DFT results

With DFT (r2SCAN), we obtain for P on O's site in bixbyite In2O3 (Ia-3) (charge +1) (remark: such values missed their lab check, which had only other elements) an In 3d initial-state CLS (binding-energy scale, perfect-crystal reference) of one atom at a distance of 3.5 Å from the defect centre of 0.23 eV and an In 3d initial-state CLS (binding-energy scale, perfect-crystal reference) of one atom at a distance of 4.2 Å from the defect centre of 0.70 eV.